Calculated properties

formula & symmetry & theory & remark & mixing energy relative to Co₅Al₃ and Ni₅Al₃ in the Cmmm structure [meV/atom] \\
\hline
Al₃Co₄Ni & Cmmm & DFT-LDA & doubtful: it includes the strain energy of another functional's geometry & 3.982 \\